Calculated properties

We ran r2SCAN meta-GGA on the cerium osmium boride CeOs4B4 (P4_2/n) and found that its convex hull distance ΔE_hull is 0.0 meV per atom, its cohesive energy is 7.27 eV per atom, its calculated density is 13.76 g/cc and its formation energy with SOC is -0.457 eV per atom.

We ran r2SCAN meta-GGA on Na2Rh2GeSe6 (C2/m) and found that its electron effective mass m_n* (density of states) is 2.5 m0, its effective DOS N_c (T = 300 K) is 1e+20 cm^-3, its energy difference between the first and second conduction bands is 0.23 eV, its hole effective mass is 1.6 m0, its valence band DOS mass is 2.8 m0 and its N_v at room temperature is 1.2e+20 cm^-3.

We ran r2SCAN+rVV10 on Ba2BSe4 (P2_1/m) and found that its first-neighbor distance r(B–Se) is 2.05 angstrom and its first-neighbor distance r(Ba–Se) is 3.19 angstrom.

We ran r2SCAN meta-GGA on intermetallic Pt3Tl2 (P6_3/mmc) and found that its interband ε_2 at 0.5 eV is 64, its interband ε_2 at 0.75 eV is 72, its interband ε_2 at 1 eV is 40, its interband ε_2 at 1.25 eV is 33, its interband ε_2 at 1.5 eV is 29 and its interband ε_2 at 2 eV is 37.